Simulation summary

LDA (VWN) run on HfTaNbAu (space group I4/mmm) (remark: doubtful: it includes the strain energy of another functional's geometry) finished: energy of mixing from Ta2NbAu and Hf2NbAu in the P4/mmm structure = -8.885 meV/atom